{"formula": "Sc2RuIn", "sg": "No. 123", "case": "at 1.5 GPa", "xc": "HSE06", "density of electronic states g(E) within roughly 0.2 eV on either side of the Fermi level [states/eV per atom]": 0.224, "mean Fermi velocity ⟨vF⟩ [10⁵ m/s]": 7.749}
{"formula": "CaZrGa", "sg": "No. 129", "xc": "HSE12s+SOC", "density of electronic states g(E) within roughly 0.2 eV on either side of the Fermi level [states/eV per atom]": 0.483}
{"formula": "Mn2B", "sg": "No. 140", "case": "at 8 GPa", "xc": "HSE06", "density of electronic states g(E) within roughly 0.2 eV on either side of the Fermi level [states/eV per atom]": 0.446}
{"formula": "Pd7Te", "sg": "No. 225", "xc": "HSE12", "density of electronic states g(E) within roughly 0.2 eV on either side of the Fermi level [states/eV per atom]": 0.695}
{"formula": "ZrPdGeSi", "sg": "No. 31", "xc": "SG4", "density of electronic states g(E) within roughly 0.2 eV on either side of the Fermi level [states/eV per atom]": 0.262}
{"formula": "Hf3MoN4", "sg": "No. 25", "xc": "PBEsol", "density of electronic states g(E) within roughly 0.2 eV on either side of the Fermi level [states/eV per atom]": 0.379, "VRH shear modulus G [GPa]": 163.9, "E_Hill [GPa]": 414.8, "Poisson's ratio from the Hill-averaged bulk and shear moduli": 0.265, "speed of sound (longitudinal, polycrystalline) [km s⁻¹]": 6.280, "polycrystalline shear wave velocity [km s⁻¹]": 3.549}
{"formula": "V2Al", "sg": "No. 63", "case": "+3% biaxial strain in the (010) plane, other dimensions held", "xc": "r²SCAN", "density of electronic states g(E) within roughly 0.2 eV on either side of the Fermi level [states/eV per atom]": 0.891, "E_strain [meV per atom]": 26.79, "average in-plane stress (tensile positive) [GPa]": 9.591}
{"formula": "IrRh2", "sg": "No. 71", "xc": "SCAN+rVV10", "density of electronic states g(E) within roughly 0.2 eV on either side of the Fermi level [states/eV per atom]": 0.979, "mean Fermi velocity ⟨vF⟩ [10⁵ m/s]": 5.314}
{"formula": "A15 W", "xc": "PBEsol", "remark": "doubtful", "density of electronic states g(E) within roughly 0.2 eV on either side of the Fermi level [states/eV per atom]": 0.363}
{"formula": "LaNiCu2", "sg": "R-3m", "case": "on the lattice of SrNiCu2", "xc": "HSE06", "density of electronic states g(E) within roughly 0.2 eV on either side of the Fermi level [states/eV per atom]": 0.677, "mean Fermi velocity ⟨vF⟩ [10⁵ m/s]": 3.001}
{"formula": "Ta2CrIr", "sg": "No. 123", "case": "-3.6% biaxial strain in the (001) plane", "xc": "r²SCAN", "density of electronic states g(E) within roughly 0.2 eV on either side of the Fermi level [states/eV per atom]": 0.566, "mean Fermi velocity ⟨vF⟩ [10⁵ m/s]": 3.673, "E_strain [meV per atom]": 31.25, "average in-plane stress (tensile positive) [GPa]": -10.15}
{"formula": "V2Pd2C", "sg": "No. 166", "xc": "r2SCAN+D3(BJ)-ATM", "density of electronic states g(E) within roughly 0.2 eV on either side of the Fermi level [states/eV per atom]": 0.968}
{"formula": "MgY3C", "sg": "Pm-3m", "case": "+3% uniaxial strain along [110], other dimensions held", "xc": "LDA", "density of electronic states g(E) within roughly 0.2 eV on either side of the Fermi level [states/eV per atom]": 1.400}
{"formula": "Sc2Te", "sg": "No. 186", "xc": "LDA", "density of electronic states g(E) within roughly 0.2 eV on either side of the Fermi level [states/eV per atom]": 1.305}
{"formula": "D019 WCo3", "sg": "No. 194", "xc": "PBEsol", "density of electronic states g(E) within roughly 0.2 eV on either side of the Fermi level [states/eV per atom]": 0.757, "spin polarization around the Fermi energy [%]": -1.82, "largest single-site spin moment (m_max) [μ_B]": 0.308}
{"formula": "HfTiLi", "sg": "P4/nmm", "xc": "vdW-DF-cx", "density of electronic states g(E) within roughly 0.2 eV on either side of the Fermi level [states/eV per atom]": 0.967}
{"formula": "AlB2-type CaSi2", "sg": "P6/mmm", "xc": "HSE06", "density of electronic states g(E) within roughly 0.2 eV on either side of the Fermi level [states/eV per atom]": 0.443, "mean Fermi velocity ⟨vF⟩ [10⁵ m/s]": 7.614}
{"formula": "B19 MoIr", "sg": "Pmma", "xc": "vdW-DF2", "density of electronic states g(E) within roughly 0.2 eV on either side of the Fermi level [states/eV per atom]": 0.793, "mean Fermi velocity ⟨vF⟩ [10⁵ m/s]": 5.112}
{"formula": "CaLaCd2", "sg": "Fm-3m", "case": "on the lattice of CaLaRh2", "xc": "HSE06", "density of electronic states g(E) within roughly 0.2 eV on either side of the Fermi level [states/eV per atom]": 0.488, "mean Fermi velocity ⟨vF⟩ [10⁵ m/s]": 6.318}
{"formula": "Y2AsTe", "sg": "No. 166", "case": "on the lattice of Y2PTe", "xc": "HSE06", "density of electronic states g(E) within roughly 0.2 eV on either side of the Fermi level [states/eV per atom]": 0.308, "mean Fermi velocity ⟨vF⟩ [10⁵ m/s]": 7.389}
{"formula": "Zr2TiNbN4", "sg": "No. 156", "xc": "vdW-DF3-opt2", "density of electronic states g(E) within roughly 0.2 eV on either side of the Fermi level [states/eV per atom]": 0.417}
{"formula": "Ni2B", "sg": "No. 140", "case": "at 8 GPa", "xc": "SOGGA", "density of electronic states g(E) within roughly 0.2 eV on either side of the Fermi level [states/eV per atom]": 0.592}
{"formula": "Cr3Ge", "sg": "Pm-3n", "xc": "PBEsol", "density of electronic states g(E) within roughly 0.2 eV on either side of the Fermi level [states/eV per atom]": 0.744}
{"formula": "FeTaF6", "sg": "No. 225", "xc": "PBEsol", "density of electronic states g(E) within roughly 0.2 eV on either side of the Fermi level [states/eV per atom]": 0.600, "spin polarization around the Fermi energy [%]": -100, "VRH shear modulus G [GPa]": 22.44, "E_Hill [GPa]": 61.22, "elastic stiffness coefficient c11 [GPa]": 149.2, "elastic stiffness coefficient c12 [GPa]": 37.99}
{"formula": "Ru3Sb", "sg": "P63/mmc", "xc": "WC", "density of electronic states g(E) within roughly 0.2 eV on either side of the Fermi level [states/eV per atom]": 1.608}
{"formula": "WC-type RuB", "case": "+3.6% biaxial strain in the (11-20) plane", "xc": "optB88-vdW", "density of electronic states g(E) within roughly 0.2 eV on either side of the Fermi level [states/eV per atom]": 0.313, "mean Fermi velocity ⟨vF⟩ [10⁵ m/s]": 5.938, "E_strain [meV per atom]": 50.79, "average in-plane stress (tensile positive) [GPa]": 21.09}
{"formula": "CuInSn", "sg": "No. 46", "xc": "HSE06", "density of electronic states g(E) within roughly 0.2 eV on either side of the Fermi level [states/eV per atom]": 0.322}
{"formula": "InGa3NAs3", "sg": "Pm", "case": "+1% biaxial strain in the (010) plane", "xc": "PBEsol", "density of electronic states g(E) within roughly 0.2 eV on either side of the Fermi level [states/eV per atom]": 0.072, "E_strain [meV per atom]": 2.094, "average in-plane stress (tensile positive) [GPa]": 1.603}
{"formula": "NiAs-type TiAs", "case": "at 8 GPa", "xc": "LDA", "density of electronic states g(E) within roughly 0.2 eV on either side of the Fermi level [states/eV per atom]": 0.754, "mean Fermi velocity ⟨vF⟩ [10⁵ m/s]": 3.239}
{"formula": "Hf2ZrIn", "sg": "No. 123", "xc": "r²SCAN", "density of electronic states g(E) within roughly 0.2 eV on either side of the Fermi level [states/eV per atom]": 0.817, "mean Fermi velocity ⟨vF⟩ [10⁵ m/s]": 3.598}
{"formula": "Ir2AgZn3", "sg": "Cmmm", "xc": "PBEsol", "density of electronic states g(E) within roughly 0.2 eV on either side of the Fermi level [states/eV per atom]": 0.201, "VRH shear modulus G [GPa]": 72.38, "E_Hill [GPa]": 192.8, "Poisson's ratio from the Hill-averaged bulk and shear moduli": 0.332, "speed of sound (longitudinal, polycrystalline) [km s⁻¹]": 4.568, "polycrystalline shear wave velocity [km s⁻¹]": 2.292}
{"formula": "Nb3CrC4", "sg": "No. 221", "xc": "rSCAN", "density of electronic states g(E) within roughly 0.2 eV on either side of the Fermi level [states/eV per atom]": 0.312, "spin polarization around the Fermi energy [%]": 2.01, "largest single-site spin moment (m_max) [μ_B]": 2.516}